Simulation summary

compound & case & theory & E$_{vac}$ − E$_{VBM}$ [eV] \\
\hline
SnS$_2$ & freestanding sheet & DFT (LDA) & 6.9 \\
MoTe2 & sheet, two layers, turned 180°, Te over Te & DFT (LDA) & 5.1 \\